Simulation summary

According to HSE06 hybrid DFT, Cs2YbBrCl3 (space group Cmmm, No. 65) has an energy relative to the Immm order of -29.11 meV/atom.